{"compound": "InGaScAlO6", "space_group": "No. 8", "method": "PBE", "remark": "doubtful: the cell and its end members may not have kept one structure", "energy of mixing from InGaAl2O6 and InGaSc2O6 in the Cm structure [meV/atom]": 63.59}